Computed values

LaAs5 (space group P21/m) by DFT-r2SCAN => 11 component of the elastic stiffness tensor in Voigt notation 71.4 GPa, 12 component of the elastic stiffness tensor in Voigt notation 36.7 GPa, 13 component of the elastic stiffness tensor in Voigt notation 34.9 GPa, 22 component of the elastic stiffness tensor in Voigt notation 135 GPa, 23 component of the elastic stiffness tensor in Voigt notation 17.5 GPa, 33 component of the elastic stiffness tensor in Voigt notation 109 GPa
C10H9AgF3N3O3S (space group P-1, triclinic) by r²SCAN+rVV10 => modulus of rigidity (G) 5.2 GPa, Young's modulus 14.2 GPa, Poisson's coefficient ν 0.35, density 2.13 g cm⁻³, bulk modulus B 14.2 GPa, AU 4.5
C9H12N2O2S (space group P21) by r²SCAN+rVV10 shifted to the HSE06 gap => refractive index extrapolated to infinite wavelength 1.70, electronic dielectric constant 2.90, real refractive index (589 nm) 1.73, Δn(λ → ∞) 0.107, refractive-index anisotropy at 589 nm 0.120, Abbe number 33
orthorhombic SiP2 (space group Pnma, orthorhombic) by r²SCAN+rVV10 => ⟨V_Bader⟩(Si) 8.8 Å^3, ⟨V_Bader⟩(P) 26.4 Å^3
YMo2SiC (space group Cmcm, orthorhombic) by DFT-r2SCAN => 44 component of the elastic stiffness tensor in Voigt notation 85.5 GPa, 55 component of the elastic stiffness tensor in Voigt notation 112 GPa, 66 component of the elastic stiffness tensor in Voigt notation 76.4 GPa
YMg9Pd2 (space group I41/amd, tetragonal) by DFT-r2SCAN => CIELAB lightness 86, CIELAB a* 3, CIE b* 6, C* (CIELAB color) 6
SrCu6Al6 (space group Immm, orthorhombic) by DFT-r2SCAN => DOS at the Fermi level 0.28 per eV per atom
MgRu6Si5 (space group Immm, orthorhombic) by DFT-r2SCAN => optical absorption per unit volume of a small spherical particle in water between 400 and 700 nm 9.0 μm²/μm³, optical absorption per unit volume of a small spherical particle in water between 700 and 1350 nm 13 μm²/μm³
Cs2In2Bi2O (space group C2/m, monoclinic) by r²SCAN+rVV10 => Bi 6s PDOS per atom integrated over occupied states 1.7, occupied Bi 6s band center relative to the valence band maximum -10.28 eV, Bi 6p PDOS per atom integrated over occupied states 3.7, occupied Bi 6p band center relative to the valence band maximum -1.57 eV, O 2p PDOS per atom integrated over occupied states 5.1, occupied O 2p band center relative to the valence band maximum -2.93 eV
ZnBe3Te4 (space group P-43m) by GW (G0W0@r²SCAN) => calculated direct band gap 3.16 eV, QP renormalization factor Z_VBM 0.80, quasiparticle weight at the conduction band minimum 0.81, calculated energy gap including spin-orbit interaction 2.88 eV, calculated minimum vertical band gap in the presence of SOC 2.88 eV
La2Ag4Zn3In (space group P-4m2, tetragonal) by DFT-r2SCAN => Zn 3d PDOS per atom integrated over occupied states 10, barycentre of the filled part of the Zn 3d band referenced to the Fermi energy -7.39 eV, In 5s PDOS per atom integrated over occupied states 1.4, barycentre of the filled part of the In 5s band referenced to the Fermi energy -5.63 eV, In 5p PDOS per atom integrated over occupied states 2.8, barycentre of the filled part of the In 5p band referenced to the Fermi energy -2.46 eV
La2Rh4ZnSi3 (space group P-4m2) by DFT-r2SCAN => ε′(633 nm) -1.3, imaginary part of the relative permittivity at 633 nm 16
AuSn5P4 (space group I4/mmm, tetragonal) by DFT-r2SCAN => resistivity × MFP, worst axis 22.4 ×10⁻¹⁶ Ω m²
AuIn2Te (space group R-3m, rhombohedral) by r²SCAN+rVV10 => ε′(633 nm) -12, imaginary part of the relative permittivity at 633 nm 19
NiGaV3Se8 (space group R3m, rhombohedral) by DFT-r2SCAN => 11 component of the elastic stiffness tensor in Voigt notation 116 GPa, 12 component of the elastic stiffness tensor in Voigt notation 37.6 GPa, 13 component of the elastic stiffness tensor in Voigt notation 29.7 GPa, 33 component of the elastic stiffness tensor in Voigt notation 109 GPa, 44 component of the elastic stiffness tensor in Voigt notation 27.0 GPa, 14 component of the elastic stiffness tensor in Voigt notation 5.9 GPa
Ru2Zn3 (space group P4132, cubic) by DFT-r2SCAN => ⟨V_Bader⟩(Ru) 16.1 Å^3, ⟨V_Bader⟩(Zn) 12.9 Å^3
SrMgRh (space group P4/nmm, tetragonal) by DFT-r2SCAN => Sr-site Vzz 0.77 ×10²¹ V/m², asymmetry parameter of the electric field gradient at Sr 0.00, size of the Sr NMR quadrupolar coupling CQ 5.64 MHz, frequency of the uppermost Sr NQR line 0.941 MHz, Mg-site Vzz -0.11 ×10²¹ V/m², asymmetry parameter of the electric field gradient at Mg 0.00
ZrSeS2 (space group P21/m, monoclinic) by r²SCAN+rVV10 shifted to the HSE06 gap => index of refraction at 589 nm for light polarized perpendicular to the ab-plane 2.91, refractive index along the b axis at 589 nm 3.21, a-axis refractive index at 589 nm 3.21
Bi6ZnO7(PO4)2 (space group C2, monoclinic) by DFT-r2SCAN => electron effective mass for density of states calculations 1.0 m0, 300 K effective density of conduction-band states NC 2.6e+19 cm^-3, energy separation to the next conduction band 0.38 eV, effective mass of holes 7.5 m0, hole DOS mass mdh 6.9 m0, effective density of states in the valence band at 300 K 4.6e+20 cm^-3
SrPd2Ge (space group Pmmn) by DFT-r2SCAN => ε′(633 nm) -0.27, imaginary part of the relative permittivity at 633 nm 11
Rb2GeBr6 (space group Fm-3m, cubic) by r²SCAN+rVV10 => effective mass of electrons 0.34 m0
K2ZnSiSe4 (space group Fddd, orthorhombic) by r²SCAN+rVV10 => occupied Se 4p band center relative to the valence band maximum -1.85 eV
ordered AgGa0.5Al0.5 (space group Pmm2, orthorhombic) by DFT-r2SCAN => modulus of rigidity (G) 35.3 GPa, Young's modulus 94.2 GPa, Poisson's coefficient ν 0.33, density 7.82 g cm⁻³, bulk modulus B 94.2 GPa, AU 0.27
LiTlAgCl3 (space group P21/m, monoclinic) by r²SCAN+rVV10 shifted to the HSE06 gap => refractive index extrapolated to infinite wavelength 1.97, electronic dielectric constant 3.88, real refractive index (589 nm) 2.03, Δn(λ → ∞) 0.049, refractive-index anisotropy at 589 nm 0.055, Abbe number 24